Crystal & Space group & System & Method & Remark & Result & observed \\
\hline
reaction Pt(acac)* + H* → Pt* + Hacac* on Si-terminated PtSi(011) (axes b < a < c) & - & Hacac: acetylacetone (enol), acac: acetylacetonate & rev-vdW-DF2 & this method missed its lab check; the barrier may be far too high, as the path may not begin at the reactant's lowest pose & activation barrier from the separately adsorbed reactants 2.00 eV & - \\
Si$_{3}$H$_{8}$* + Cl* → SiH$_{3}$SiH$_{2}$SiH$_{2}$* + HCl* on Ru/Si-terminated CsCl-type RuSi(110) & - & - & RPBE//rev-vdW-DF2 & not checked against measurements; an adsorbate has partly split & reaction energy (each species adsorbed separately) 0.74 eV & - \\
amorphous Si3N4 with 4.3 NH2 and 4.3 NH per nm² & - & reaction Mo(CO)6 → MoC6O6(NH2)* (in which the surface's Si-N bond parts, with what it took from the surface in brackets) at a full inhibitor layer of butylamine (bound by BuNH2 → C4H11N*; 1.7 per nm²), less one molecule per cell,, 1.16 nm² cell, gas at 10 Pa & transition-state theory on r2SCAN+rVV10 & not checked against measurements; its edge-sharing tetrahedra may be unusually reactive; one patch of a glass that a learned potential made; the slab has a lower form; with estimated vibrations & log10 of the prefactor of the reaction from the adsorbed state in s⁻¹ (250 °C) 10.6; log10 of the rate constant of the reaction from the adsorbed state in s⁻¹ (250 °C) -1.4 & - \\
CuAu-I ordered In$_{0.5}$Ga$_{0.5}$As & P-4m2 & silicon–hydrogen defect pair ($\mathrm{Si_{Ga}}$–$\mathrm{H_{i}}$), In and Ga in alternate (001) planes (the real alloy is mostly random), charge 0, Cs symmetry, local vibrational mode: the highest of 5, mainly a stretch of Si-H & r2SCAN & the neighbours' giving way would lower it by roughly 1% & anharmonic fundamental wavenumber (along this mode alone) 1859 cm-1; anharmonic first-overtone wavenumber 3632 cm-1; anharmonic fundamental wavenumber (with D in place of H) 1352 cm-1; anharmonic H/D wavenumber ratio 1.375; anharmonic change of the wavenumber (from the harmonic one) -4.5 % & - \\
B4 OZn & - & gallium atom occupying a zinc lattice site & DD-RSH-CAM + a hydrogenic model with r2SCAN's band mass & the host's gap may be too wide; this method missed its lab check & transition level above valence band (+1/0) 3.91 eV; transition level below conduction band (+1/0) 0.03 eV & OZn (P63mc): defect level below the conduction band = 54.5 meV (for Ga, donor, Ga on Zn site, photoluminescence); OZn (wurtzite, P63mc): defect level below the conduction band = 54.5 meV (for Ga, donor, Zn site) \\
gas-phase reaction Te(NEtMe)2 → TeH(NEtMe) + MeN=CHMe & - & - & transition-state theory on r2SCAN-D4//PBE0-D3(BJ) & not checked against measurements & log10 of the high-pressure rate constant in s⁻¹ (200 °C) -3.6; log10 of the high-pressure rate constant in s⁻¹ (300 °C) -0.6; log10 of the high-pressure rate constant in s⁻¹ (400 °C) 1.6 & - \\
free-standing fluorite (Fm-3m) CeO$_{2}$(111) slab with 5 cation layers & - & clean surface & one-shot HSE06 on r2SCAN+rVV10 orbitals and geometries & not checked against measurements; the k-mesh can miss a band edge & ionisation energy (mean of both faces) 7.16 eV & - \\
Ru (0001), bare & - & reaction Ru(tmm)(CO)3 → C7H5O3Ru* + H* (by C-H scission; Ru(tmm)(CO)3 = tricarbonyl(trimethylenemethane)ruthenium) at a full inhibitor layer of trimethylamine (bound by NMe3 → C3H8N* + ½ H2; 3.2 per nm²), less one molecule per cell,, at a gas pressure of 10 Pa, in a 1.57 nm² simulation cell & transition-state theory on r2SCAN+rVV10 & not checked against measurements; from a constrained structure, not a true saddle; other bonds change too; the rate leaves out the wait in a deeper state, so may be far too fast; the top may be a constrained point on the way into the layer; with estimated vibrations & Arrhenius activation energy of the reaction from the adsorbed state (250 °C) 0.32 eV; log10 of the prefactor of the reaction from the adsorbed state in s⁻¹ (250 °C) 12.8; log10 of the rate constant of the reaction from the adsorbed state in s⁻¹ (250 °C) 9.8; log10 of the reverse rate constant in s⁻¹ (250 °C) -19.8; log10 of the reaction probability per collision (250 °C) -1.0 & - \\